DFT results

Calculations on the reaction 1/2 Br2(g) → Br(surface) on Br-adsorbed Ru(0001) (θ = 1.3 Br/nm², initially adsorbate-free surface) (0.76 nm² cell) with RPBE//r2SCAN+rVV10 (remark: r2SCAN+rVV10 missed its lab check) yield a mean differential reaction energy over the range from zero to this coverage of -1.94 eV.